First-principles data

Ru7Al3 (space group C2/m), lattice fixed to that of Ru7Ga3 by HSE06 → calculated energy band gap 0.00 eV
MgPb2SnTe4 (space group P2/m) by HSE06 → calculated energy band gap 0.40 eV
C5H3Cl2N (space group Fmm2) by HSE06+D3(BJ) → calculated energy band gap 4.82 eV
Ag6Cu (space group C2/m), +5.4% shear strain between [100] and [010] by r2SCAN → calculated energy band gap 0.00 eV
ScPt5In2 (space group I4/mmm), (001) plane strained biaxially by +1.5% by TPSS → calculated energy band gap 0.00 eV
Pd3Ni7 (space group C2/m) by PBEsol → calculated energy band gap 0.00 eV
Cu2ZnGeS4 (space group Aem2) by HSE06 → calculated energy band gap 1.76 eV [experiment: Cu2ZnGeS4 (phase not stated): band gap 2.15 eV]
HfNbPtS6 (space group P3m1), uniaxially strained by -1% along [11-20] by SCAN+rVV10 → calculated energy band gap 0.00 eV